Q: What does r2SCAN meta-GGA give for a vacancy of Ge next to interstitial F in diamond-cubic Ge [Fd-3m] (at the measured lattice, charge -3)?
A: The Bader charge of Ge (mean over 3 atoms 2.3 Å from the defect's centre) is 0.15 e, the Bader charge of Ge (one atom 2.4 Å from the defect's centre) is 0.51 e, the Bader charge of Ge (one atom 3.6 Å from the defect's centre) is -0.02 e, the Bader charge of Ge (mean over 4 atoms 3.7 Å from the defect's centre) is -0.01 e, the Bader charge of Ge (one atom 3.9 Å from the defect's centre) is -0.03 e and the Bader charge of Ge (mean over 3 atoms 4.0 Å from the defect's centre) is -0.02 e.